Computed values

At the DFT-r2SCAN level, a chemically disordered alloy of LuNbxTa1−xO4 (x = 0.65) in No. 15 shows a mean nearest neighbour distances (Nb–O) of 1.89 Å and a mean nearest neighbour distances (Ta–O) of 1.90 Å.
According to DFT-r2SCAN, the B3 Co1 V1(001) surface in No. 63 (outermost layer B3 Co1 V1, subsurface B3 Co1 V1) has an outer atoms move out from slab middle (V) of -0.10 Å and an outer atoms move out from slab middle (Co) of -0.16 Å.
At the r2SCAN+rVV10 level, Se4 Sn1 Ta1 in No. 12 shows a nearest neighbours (Ta–Se) of 2.58 Å and a nearest neighbours (Sn–Se) of 2.73 Å.
According to DFT-r2SCAN, the 2H-AgGaO2(21-30) surface in No. 194 (outermost layer AgO2, subsurface 2 Ga) has a tensile surface stress averaged over directions of 0.9 N/m.
According to DFT-r2SCAN, the N7 Si4 Sr1 Y1(11-20) surface in No. 186 (outermost layer N (out of SiN2), subsurface SiN (out of SiN2) and SrYSi2N3, from the bulk band edges) has an ionization potential of 6.12 eV.
According to r2SCAN+rVV10, the K1 S2 Sb1(010) surface in No. 15 (outermost layer K, subsurface Sb, from the bulk band edges) has an electron affinity of 2.50 eV.
According to DFT-r2SCAN, the FeSi-type PtAl(110) surface (outermost layer Pt, subsurface PtAl) has a surface energy of 2.01 J/m2.
At the PBE0 level, N on O's site next to interstitial F in monoclinic HfO2 in P21/c (remark: N_O–F_i(0) can rearrange into a lower defect; N_O–F_i can rearrange into a lower defect) shows a transition level above valence band (0/-2) of 2.85 eV.